Calculated properties

Task: estimate the LDA (VWN) result for ordered Ga0.5Al0.5Se (#187) (in the GaAlTe2 lattice) (remark: doubtful: the gap is so narrow that the bands may be crossed or inverted).
Answer: calculated band gap 0.07 eV

Task: estimate the DFT-r2SCAN result for TlScF6 (#148) (P = 15 GPa).
Answer: calculated band gap 4.72 eV